Computed values

## cubic perovskite caesium cadmium chloride
r²SCAN+rVV10 results
shear modulus: 18.5 GPa
Young's modulus: 47.9 GPa
Poisson ratio: 0.29
density: 4.11 g/cm³
hydrostatic bulk modulus: 38.5 GPa
universal anisotropy index: 0.20
observed: CsCdCl3 (P63/mmc): density 3.96 g/cm³ (single crystal, measured density)

## PtCuAu2 (R3m)
DFT (r2SCAN) results
permittivity at 633 nm (ε1): -11
permittivity at 633 nm (ε2): 14

## ZnNiAl4O8 (R3m)
r²SCAN+U results
gap slope with pressure: -2.2 meV/GPa
calculated gap slope with log volume: 0.47 eV
calculated least direct gap slope with log volume: 0.37 eV
log moment slope with log volume: 0.01
hydrostatic bulk modulus: 212 GPa

## Zr4Ga3Ge (Pmm2)
DFT (r2SCAN) results
volume: 19 Å³ per atom